Task: estimate the DFT (PBE) result for NiPdSi2 (nickel palladium silicide) in P2_1/m.
Answer: density 6.711 g/cm³, nearest-neighbor distance averaged over all atoms 2.351 Å, lattice constant a 5.417 Å, unit-cell parameter b 3.412 Å, unit-cell parameter c 5.925 Å and ∠(a, c) of the conventional cell 90.43 degrees

Q: What does revPBE+D3(BJ)+U give for ordered Ba0.5Sr0.5ZnNF in P2_1/m (superlattice period 2 + 2)?
A: The calculated bandgap energy is 1.72 eV.